| Formula | Case | Theory | Remark | Peak total electron-impact ionization cross section [Å²] |
|---|---|---|---|---|
| gaseous Zn(NEtMe) | name: (ethylmethylamido)zinc | binary-encounter-Bethe (BEB) theory on G0W0 levels//ωB97X-D3(BJ) | this method missed its lab check | 14.8 |